## amorphous InGaZnO4 of low density (5.53 g/cm³), H atom (neighbours In at 1.91 Å (which has 5 O), In at 2.02 Å (5 O), Zn at 2.18 Å (4 O); nearest O at 2.42 and 2.54 Å) at interstitial H (charge -1; as H on metal; nearest metals In at 1.9 Å, In at 2.0 Å, Zn at 2.2 Å, Ga at 3.2 Å and Zn at 3.3 Å)
r2SCAN results
remark: such values missed their lab check, which had only other elements; a learned potential made the glass; usually not the lowest form at this charge; the sign means little, as η is near 1
²H quadrupole coupling constant C_Q: 0.033 MHz
electric-field-gradient (EFG) asymmetry η: 0.90